Computed values

rVV10 predicts that monoclinic Sn$_4$Se$_3$S$_5$ (Cm, #8) has an average nearest-neighbor distance at the 6-coordinate Sn site of 2.684 Å.